Calculated properties

bare monoclinic ZrO2(-111), S atom (bonded to 6 F) of intact adsorbed SF6, coverage 0.75 per nm²
functional: HSE06 ΔSCF on r2SCAN+rVV10 geometries
remark: not checked against measurements; less sure, as electrons probably drifted into a level that the hole pulls down; functionals disagree widely
S 2p3/2 binding energy shift relative to S bonded to 6 F in gas-phase SF<sub>6</sub>: -1.01 eV

amorphous HfO<sub>2</sub> surface at a coverage of 6.7 F atoms per nm², S atom (bonded to 2 H, and to Hf of the surface) of intact adsorbed H2S, adsorption density 0.84 nm⁻²
functional: HSE06 ΔSCF on r2SCAN+rVV10 geometries
remark: not checked against measurements; one small patch, and a learned potential made the glass; the surface is metastable, as it has a lower form
S 2p3/2 binding energy shift relative to S bonded to 2 H in gas-phase H<sub>2</sub>S: 0.29 eV

bare Ge(100), with buckled dimers (p(2×2)), S atom (bonded to 2 H, and to Ge of the surface) of intact adsorbed H2S, coverage 0.78 per nm²
functional: PBEsol ΔSCF on r2SCAN+rVV10 geometries
remark: not checked against measurements; less sure, as electrons probably drifted into a level that the hole pulls down
S 2p3/2 binding energy shift relative to S bonded to 2 H in gas-phase H<sub>2</sub>S: -1.15 eV

clean Si<sub>0.5</sub>Ge<sub>0.5</sub>(100)-p(2×2) with buckled dimers, S atom (bonded to H and C, and to Si of the surface) of intact adsorbed EtSH, adsorption density 0.82 nm⁻²
functional: PBEsol ΔSCF on r2SCAN+rVV10 geometries
remark: not checked against measurements; one random arrangement of the alloy
S 2p3/2 core-level shift (CLS) referenced to S bonded to H and C in gas-phase C2H5SH: -0.26 eV

clean NiSi(010) (Pnma setting, b the shortest axis), S atom (bonded to H and C, and to Ni of the surface) of intact adsorbed BuSH, adsorption density 0.89 nm⁻²
functional: PBEsol ΔSCF on r2SCAN+rVV10 geometries
remark: not checked against measurements; the thin slab distorts; the surface is metastable, as it has a lower form; at best metastable, as a reacted form is lower
core-level S 2p3/2 binding-energy shift (relative to S bonded to H and C in gaseous BuSH, after adding the adsorbate-free surface's work function): -0.72 eV